DFT results

- AgAu2Mg2 (P4/mbm), indium incorporated on the silver sublattice, 1/8 substitution: r²SCAN+SOC electronic DOS in a window of about ±0.4 eV centered on the Fermi energy 0.279 states/eV per atom
- Y6Sb5Se (C2/m): r²SCAN+SOC electronic DOS in a window of about ±0.4 eV centered on the Fermi energy 0.216 states/eV per atom
- SnGa2ZnSr (Imm2): PBEsol electronic DOS in a window of about ±0.4 eV centered on the Fermi energy 0.236 states/eV per atom
- Cu3AsS4 (I-42m), Pb substituting for As, 1 in 4: HSE06 electronic DOS in a window of about ±0.4 eV centered on the Fermi energy 0.247 states/eV per atom
- h-ditungsten trinitride, bromine incorporated on the nitrogen sublattice (3-fold site), 1/24 substitution: r²SCAN+D3(BJ) electronic DOS in a window of about ±0.4 eV centered on the Fermi energy 0.305 states/eV per atom
- MoNbTaP3 (Cm), neutral missing phosphorus atom (next to 2 Mo, 1 Nb and 3 Ta), 36-atom host supercell: r²SCAN electronic DOS in a window of about ±0.4 eV centered on the Fermi energy 0.426 states/eV per atom
- CdZnLa4As8 (I-42m): vdW-DF electronic DOS in a window of about ±0.4 eV centered on the Fermi energy 0.262 states/eV per atom
- Nb3TaTi3C7 (R3m): LDA electronic DOS in a window of about ±0.4 eV centered on the Fermi energy 0.304 states/eV per atom
- Y6FeIn2 (P-62m), neutral Y vacancy (14-fold site), 27-atom cell: r²SCAN electronic DOS in a window of about ±0.4 eV centered on the Fermi energy 0.852 states/eV per atom, spin polarization near EF 14.70 %, total magnetic moment per cell 2.075 μ_B, max. atomic spin moment ms 2.571 μ_B
- Ta3B4 (Immm): SCAN+rVV10 electronic DOS in a window of about ±0.4 eV centered on the Fermi energy 0.264 states/eV per atom
- PtHfSr (P4/nmm): HSEsol electronic DOS in a window of about ±0.4 eV centered on the Fermi energy 0.714 states/eV per atom
- TiAgAl2 (P4/mmm): HSEsol electronic DOS in a window of about ±0.4 eV centered on the Fermi energy 0.359 states/eV per atom
- Sc2HfInC (P4/mmm), neutral Hf-on-In antisite, 30-atom cell: r²SCAN electronic DOS in a window of about ±0.4 eV centered on the Fermi energy 0.481 states/eV per atom
- MoTaSiC3 (P3m1), germanium incorporated on the carbon sublattice (next to 3 Mo and 1 Ta), 1/12 substitution: r²SCAN (remark: doubtful: the average over energy may be far from the value at the Fermi level itself, and can even change the other way) electronic DOS in a window of about ±0.4 eV centered on the Fermi energy 0.307 states/eV per atom
- Mg15Y (P-6m2), Pb substituting for Mg (site 1 of 5), 1 in 45: SG4 electronic DOS in a window of about ±0.4 eV centered on the Fermi energy 0.495 states/eV per atom
- NiMo3 (Pm-3n): HSE06 electronic DOS in a window of about ±0.4 eV centered on the Fermi energy 0.750 states/eV per atom
- Rh3IrCa2 (R-3m): revTPSS electronic DOS in a window of about ±0.4 eV centered on the Fermi energy 1.015 states/eV per atom
- CoRu3Sc2 (R-3m), nickel incorporated on the cobalt sublattice, 1/4 substitution: r²SCAN electronic DOS in a window of about ±0.4 eV centered on the Fermi energy 0.848 states/eV per atom, spin polarization near EF -16.79 %, total magnetic moment per cell 2.797 μ_B, max. atomic spin moment ms 1.472 μ_B
- Mo3Nb (Fm-3m), manganese incorporated on the molybdenum sublattice (next to 8 Mo), 16.7% Mn doping: r²SCAN+rVV10 (remark: doubtful: the average over energy may be far from the value at the Fermi level itself, and can even change the other way) electronic DOS in a window of about ±0.4 eV centered on the Fermi energy 0.602 states/eV per atom
- AuCu6In (P-6m2): PBEsol electronic DOS in a window of about ±0.4 eV centered on the Fermi energy 0.270 states/eV per atom
- Pd4In3Al (P4/mmm), neutral Pd-on-Al antisite, 32-atom cell: WC electronic DOS in a window of about ±0.4 eV centered on the Fermi energy 0.374 states/eV per atom
- CuNi2 (I41/amd): HISS electronic DOS in a window of about ±0.4 eV centered on the Fermi energy 0.238 states/eV per atom, spin polarization near EF -15.24 %, max. atomic spin moment ms 0.949 μ_B
- PbSi7C2 (Cm): MS1 electronic DOS in a window of about ±0.4 eV centered on the Fermi energy 0.043 states/eV per atom
- Sc8AgGa2 (C2/m), neutral Sc vacancy (10-fold site), 33-atom cell: r²SCAN electronic DOS in a window of about ±0.4 eV centered on the Fermi energy 1.115 states/eV per atom
- Pd4ScBa2Sb3 (P-4m2), bismuth incorporated on the antimony sublattice (5-fold site), 16.7% Bi doping: PBEsol electronic DOS in a window of about ±0.4 eV centered on the Fermi energy 0.563 states/eV per atom
- In9Ag2Sr3 (C2/m), neutral hydrogen interstitial, 28-atom host supercell: EV93 electronic DOS in a window of about ±0.4 eV centered on the Fermi energy 0.292 states/eV per atom
- CaCo2SiGe (I4mm), In substituting for Ge, 11.1% In: v2-sregTM electronic DOS in a window of about ±0.4 eV centered on the Fermi energy 0.488 states/eV per atom
- BaAuZn2Ge (I4mm), neutral Zn-on-Ge antisite, 25-atom cell: HSE06 electronic DOS in a window of about ±0.4 eV centered on the Fermi energy 0.321 states/eV per atom
- Ni2Co7Fe (P3m1), zinc incorporated on the cobalt sublattice (site 3 of 7), 3.57% Zn doping: r²SCAN electronic DOS in a window of about ±0.4 eV centered on the Fermi energy 0.713 states/eV per atom, spin polarization near EF -64.75 %, total magnetic moment per cell 63.9 μ_B, max. atomic spin moment ms 2.746 μ_B
- Au2Nb (P6/mmm), vanadium incorporated on the niobium sublattice, 1/9 substitution: HSE06 electronic DOS in a window of about ±0.4 eV centered on the Fermi energy 0.309 states/eV per atom, spin polarization near EF 11.51 %, max. atomic spin moment ms 2.572 μ_B
- PdPt2IrSi4 (Pm), germanium incorporated on the silicon sublattice (site 4 of 4), 6.25% Ge doping: r²SCAN electronic DOS in a window of about ±0.4 eV centered on the Fermi energy 0.223 states/eV per atom
- Ti5Ta5Si6 (Amm2): vdW-DF3-opt1 electronic DOS in a window of about ±0.4 eV centered on the Fermi energy 0.727 states/eV per atom